Simulation summary

Compound  Space group  Case  Theory  Result  measured
CuSO3F  No. 61  -  HSE06+D3  heat of formation -1.2 eV per atom  -
K3Sc3PoSe5  No. 189  -  HSE06  theoretical bandgap energy 2.0 eV  -
Rb2Mg2SbAs  No. 99  -  r2SCAN  ρ 3.67 g/cm³; energy relative to competing phases 15 meV per atom; cohesive energy (E_coh) 2.49 eV per atom  -
SrLuMgGa2S6F  No. 149  -  HSE06  theoretical lowest direct bandgap 3.91 eV  -
intermetallic Ni2ZnGa  No. 123  -  r2SCAN  ρ 8.92 g/cm³; energy relative to competing phases 15 meV per atom; cohesive energy (E_coh) 3.72 eV per atom; electronic density of states at the Fermi level N(EF) 0.50 per eV per atom  -
KY2Bi20Cu12O24Se10  No. 99  -  r²SCAN+rVV10  V/N 18 Å3/atom  -
lead zirconium titanium oxide (Pb3Zr2TiO12)  No. 13  -  G0W0 from r²SCAN  theoretical fundamental band gap from G₀W₀ 3.29 eV  -
intermetallic IrCu(111)  No. 227  -  r2SCAN  Ead (intact H2O, r2SCAN) -0.62 eV  -
BeZnSi2As4  I-4  -  r2SCAN  bulk modulus B0 80 GPa  -
Rh2O3(II)-type In2O3  -  -  r²SCAN+rVV10  heat of formation -1.9 eV per atom  In2O3 (C-M2O3 type, Ia-3): formation enthalpy -926 kJ/mol, or -1.92 eV/atom (298 K)
SiC2  No. 92  -  HSE06  magnetic moment 0.0 Bohr magnetons per atom  -
Rb3BaSrTaO6  C2  -  r2SCAN  ρ 5.76 g/cm³; energy relative to competing phases 28 meV per atom; cohesive energy (E_coh) 5.13 eV per atom  -
TlAg16Ga7B8O32  No. 82  -  r²SCANh  heat of formation -1.4 eV per atom  -
CsGaAlAsTe2  No. 17  -  HSE06+D3  theoretical lowest direct bandgap 1.75 eV; theoretical fundamental gap including spin–orbit effects 1.56 eV; ρ 5.17 g/cm³; energy relative to competing phases 55 meV per atom  -
strontium magnesium arsenide (SrMg2As2)  No. 62  -  HSE06  HSE06 hole complexity factor 1.1; HSE06 hole effective mass along the lightest direction 0.52 m_e; HSE06-calculated hole mass mh along the highest-mass direction 2.62 m_e; min[E_VB1(k) − E_VB2(k)] for the top two valence bands near the VBM (HSE06) 0.06 eV; assured Nv*K* for holes (HSE06) 1.1; assured valence-band density of states effective mass at the HSE06 level 0.92 m_e  -
Ca4TiN4  P-43m  -  HSEsol  theoretical lowest direct bandgap 2.79 eV; ρ 3.37 g/cm³; energy relative to competing phases 380 meV per atom  -
LiMgSn2Ta3WO16  No. 35  -  r2SCAN  theoretical bandgap energy 3.1 eV  -
Cs24Sn7P2Te23  No. 1  -  HSEsol  theoretical fundamental gap including spin–orbit effects 1.06 eV; ρ 4.60 g/cm³; energy relative to competing phases 35 meV per atom  -
tetragonal SnO  -  -  r²SCAN+rVV10  ρ 6.52 g/cm³; energy relative to competing phases 39 meV per atom; cohesive energy (E_coh) 4.58 eV per atom; electronic density of states at the Fermi level N(EF) 0.02 per eV per atom  density 6.45 g/cm³ (given as specific gravity), cohesive energy 4.338 eV per atom (standard enthalpy of atomisation at 298 K)
CrGa4  Im-3m  (110) surface, no spin  r2SCAN  surface energy per unit area 1.6 J/m2  -
thallium thorium telluride (Tl2ThTe3)  No. 62  -  r²SCAN+rVV10  ρ 7.53 g/cm³; energy relative to competing phases 28 meV per atom; cohesive energy (E_coh) 3.99 eV per atom  -
scandium palladium boride (Sc2Pd6B)  No. 166  (10-11) surface  r2SCAN  surface energy per unit area 1.4 J/m2  -
scandium molybdenum oxide (ScMoO3)  No. 161  neutral Mo vacancy defect (VMo)  r²SCAN+U  total magnetic moment change ΔM upon vacancy formation 0.00 Bohr magnetons  -
Zr9Mo4O3  P63/mmc  -  r2SCAN  ρ 7.55 g/cm³; energy relative to competing phases -3 meV per atom; cohesive energy (E_coh) 6.32 eV per atom; electronic density of states at the Fermi level N(EF) 0.62 per eV per atom  -
intermetallic Th5Ag2Bi  No. 140  -  r2SCAN  magnetic moment 0.0 Bohr magnetons per atom  -
CsTaO3  Fd-3m  -  r²SCAN+rVV10  bulk modulus B0 153 GPa  -
Mg6Nb5O17(PO4)  No. 7  -  r²SCANh  V/N 13 Å3/atom  -
Fe2Si2O7  No. 12  element: Li  r²SCAN+U  average binding energy per Li atom in the voids 2.36 eV; V_avg for Li intercalation 2.36 V; volume expansion upon Li insertion 33.5 %; lithium uptake in atoms per formula unit 2; ΔE vs. competing phases (Li-filled host) 63 meV per atom  -
lanthanum nickel silicide (LaNiSi2)  No. 63  (131) surface, no spin  r2SCAN  surface energy per unit area 1.3 J/m2  -
scandium tantalum germanide (ScTa4Ge3)  No. 140  -  r2SCAN  shear modulus 105 GPa; E-modulus 263 GPa  -
VWO5  C2/m  (001) surface  r²SCAN+U+rVV10  surface energy per unit area 0.5 J/m2  -
intermetallic FeNi24Ga7  No. 221  -  r2SCAN  ρ 9.17 g/cm³; energy relative to competing phases 1 meV per atom; cohesive energy (E_coh) 4.52 eV per atom; electronic density of states at the Fermi level N(EF) 0.49 per eV per atom  -